r²SCAN run on Nd3Ni6Si2 [Im-3m] finished: bulk modulus = 114 GPa
r²SCAN run on Al2 Co1 Ta6 [P6̄2m] finished: interband ε2 (0.5 eV) = 41, interband ε2 (0.75 eV) = 39, interband ε2 (1 eV) = 33, interband ε2 (1.25 eV) = 31, interband ε2 (1.5 eV) = 31, interband ε2 (2 eV) = 22
r2SCAN+rVV10 run on Ac2 Cs2 Se6 U1 [C2/m] finished: electron mass (along a) = 4.6 m_e, electron mass (along b) = 14 m_e
r2SCAN+rVV10 run on F8 Ga1 Zn2 [P1̄] finished: field gradient Vzz (Zn) = 4.63 ×10²¹ V/m², field gradient's asymmetry (Zn) = 0.08, quadrupole coupling size (Zn) = 13.7 MHz, highest NQR line (Zn) = 4.10 MHz, field gradient Vzz (Ga) = 4.66 ×10²¹ V/m², field gradient's asymmetry (Ga) = 0.03
r²SCAN run on Ag1 Ga2 Ni2 [P4/mbm] finished: reflectance (450 nm) = 48 %, reflectance (550 nm) = 54 %, reflectance (633 nm) = 56 %, reflectance (650 nm) = 54 %
r2SCAN+U+rVV10 run on Cl7 Cs3 Ni1 [P4/mbm] finished: formation energy = -1.50 eV/atom
r²SCAN run on Co3 W1 [I4/mmm] finished: interband ε2 (3 eV) = 39, interband ε2 (5 eV) = 9.8
r²SCAN run on Au7 Sn1 Sr2 [P4̄m2] finished: states at Fermi level with spin-orbit coupling = 0.30 per eV per atom
r²SCAN run on Mn1 Pt6 Zn5 [Cmmm] finished: resistivity times mean free path along worst axis = 23.0 ×10⁻¹⁶ Ω m²
r2SCAN+U run on Br1 F2 U1 [Cmcm] finished: volume = 19.9 Å³/atom
r²SCAN run on B1 Ru1 Ta1 [Pbam] finished: electrons per atom (filled shells, Ta 5d) = 3.8, band centre from the Fermi level (filled shells, Ta 5d) = -3.84 eV, electrons per atom (filled shells, Ru 4d) = 7.2, band centre from the Fermi level (filled shells, Ru 4d) = -3.66 eV, electrons per atom (filled shells, B 2p) = 2.5, band centre from the Fermi level (filled shells, B 2p) = -5.01 eV
r²SCAN run on Ba1 H1 O2 Sc1 [P3₂21] finished: formation energy = -2.74 eV/atom